Calculated properties

Q: What does r2SCAN on r2SCAN+rVV10 geometries give for a C atom (in C3H10N, which has no bond to the surface; bonded to 2 H, N and C) of reacted HNEtMe (turned into C3H10N (with H from the slab, with no bond to the surface)) on amorphous SiO2 with a surface OH density of 4.1 nm⁻² (0.69 nm⁻² coverage) (remark: one small patch, and a learned potential made the glass; the surface is metastable, as it has a lower form; other products may be lower)?
A: The Bader charge of C (ground state) is 0.35 e, the Bader charge of C (with the core hole, counting its charge) is -0.78 e and the adsorbate's gain of Bader electrons with the core hole (which overstates the charge transfer) is 0.08.